First-principles data

Crystal, Symmetry, System, Theory, Remark, Result
InGaZnO4, P2/m, "Si on Ga's site next to a vacancy of In, with its cations ordered, in its lowest form at each charge", HSEsol, not checked against measurements, "relaxation volume for q = -2, EF at the VBM -3.0 Å3; charge-state -2 relaxation volume, Fermi level pinned to the conduction band edge -10.3 Å3; strain derivative of the defect formation energy, dE_f/dε, for biaxial tension in the (001) plane, q = -2, EF at the VBM 93 meV/%; formation energy change per unit tensile strain under [100] uniaxial stress, q = -2, EF at the valence band maximum 24 meV/%"
HfO4Zr, No. 7, "pair made of the Zr vacancy and a W atom occupying a Hf lattice site (V_Zr–W_Hf), alloy with ordered site occupancies, energetically preferred defect structure taken separately for each charge", DFT-r2SCAN, not checked against measurements, "relaxation volume for q = -4, EF at the VBM 7.8 Å3; charge-state -4 relaxation volume, Fermi level pinned to the conduction band edge -0.6 Å3"
β-Ga2O3, C2/m, "N on O's site next to N on O's site, in its lowest form at each charge", DFT-HSE06, not checked against measurements, "relaxation volume for q = +2, EF at the VBM 6.0 Å3; charge-state +2 relaxation volume, Fermi level pinned to the conduction band edge 20.8 Å3; strain derivative of the defect formation energy, dE_f/dε, for biaxial tension in the (001) plane, q = +2, EF at the VBM -48 meV/%; formation energy change per unit tensile strain under [100] uniaxial stress, q = +2, EF at the valence band maximum 72 meV/%"
zincblende BN, -, "pair made of interstitial H and a C atom occupying a N lattice site (H_i–C_N), ground-state configuration in each charge state", DD-r²SCAN, not checked against measurements, "relaxation volume of the defect with charge 0 3.8 Å3; lowest (most negative or least positive) strain derivative of the formation energy among defect orientations, (001) biaxial tension, q = 0 -188 meV/%; upper bound over defect orientations of the formation energy change per unit tensile biaxial strain in the (001) plane, defect charge 0 -138 meV/%; strain derivative of the defect formation energy for uniaxial stress along [110] (tensile strain positive), charge state 0, minimum over defect orientations -117 meV/%; dE_f/dε for uniaxial stress ∥ [110] (ε > 0 in tension, q = 0, max. over orientations) -70 meV/%"
OsSi, No. 221, antisite Os on the Si sublattice (Os_Si), DFT-r2SCAN, -, "relaxation volume V_rel calculated with a supercell of 216 lattice sites 5.9 Å3; nearest defect atom–Os distance 2.59 angstrom; Q_Bader(Os), defect atom 0.09 e; m_loc(Os defect), sign relative to the total moment of the cell 1.09 μ_B"
zincblende CSi, -, "antisite Si on the C sublattice (Si_C), ground-state configuration in each charge state", DFT-HSE06, not checked against measurements, "relaxation volume of the defect with charge 0 15.5 Å3; slope of the defect formation energy versus biaxial strain in the (001) plane (tensile positive) for charge state 0 -297 meV/%; strain coefficient of the formation energy for uniaxial stress along [110], tension positive, charge state q = 0 -157 meV/%"
polar orthorhombic HfO2, No. 29, "interstitial H (H_i), in the lowest-lying minimum on its diffusion path", DFT-HSE06, not checked against measurements, "relaxation volume for q = -1, EF at the VBM 3.3 Å3; charge-state -1 relaxation volume, Fermi level pinned to the conduction band edge 1.9 Å3"
rutile GeO2, -, "pair made of a F atom occupying an O lattice site and an As atom occupying a Ge lattice site (F_O–As_Ge), ground-state configuration in each charge state", DFT-r2SCAN, the pair may not be bound; not checked against measurements, "relaxation volume for q = +2, EF at the VBM 2.8 Å3; charge-state +2 relaxation volume, Fermi level pinned to the conduction band edge 19.2 Å3; strain derivative of the defect formation energy, dE_f/dε, for biaxial tension in the (001) plane, q = +2, EF at the VBM -85 meV/%; formation energy change per unit tensile strain under [100] uniaxial stress, q = +2, EF at the valence band maximum -23 meV/%"
B2 AlNi, -, Ir atom occupying a Ni lattice site (Ir_Ni), RPBE, not checked against measurements, "trace of the relaxation volume tensor 4.1 Å3; biaxial strain coefficient of the formation energy, (001) plane, tensile strain positive -26 meV/%; formation energy change per unit tensile strain under [100] uniaxial stress -8 meV/%"
AlN, -, "interstitial He (He_i), in the lowest-lying minimum on its diffusion path", DFT-r2SCAN, not checked against measurements, relaxation volume of the defect with charge 0 3.1 Å3
C, No. 227, "Al-vacancy complex (V_C–Al_C), ground-state configuration in each charge state", DD-r²SCAN, -, "relaxation volume for q = -1, EF at the VBM 4.9 Å3; charge-state -1 relaxation volume, Fermi level pinned to the conduction band edge 4.0 Å3; strain derivative of the defect formation energy, dE_f/dε, for biaxial tension in the (001) plane, q = -1, EF at the VBM -254 meV/%; dE_f/dε for uniaxial stress ∥ [110] (ε > 0 in tension, q = -1, EF = E_VBM, min. over orientations) -248 meV/%; upper limit over orientations of the formation energy vs. tensile strain slope, uniaxial stress along [110], charge -1, Fermi energy at the valence band edge -3 meV/%"
C54 TiSi2, Fddd, Al on Si's site, DFT-r2SCAN, not checked against measurements, "trace of the relaxation volume tensor 3.6 Å3; biaxial strain coefficient of the formation energy, (001) plane, tensile strain positive -41 meV/%; formation energy change per unit tensile strain under [100] uniaxial stress -22 meV/%"